Simulation summary

(2×2)-O/Ru(0001) (0.25 ML, hcp hollow), surface Ru atom (bonded to O and 9 Ru, and to Cl of the adsorbate; 1.1 Å below the adsorbate-free surface's top heavy atom; one of 2 alike) beside intact adsorbed NbCl5, 0.99 nm⁻² coverage by RPBE ΔSCF on r²SCAN+rVV10 geometries (remark: its lab check passed, but had no case like this) → Ru 3d5/2 binding energy (referenced to the Fermi level, calibrated to one measured line) 280.13 eV, ruthenium 3d5/2 core-electron binding energy shift (ΔCEBE) from the same level in the substrate 0.13 eV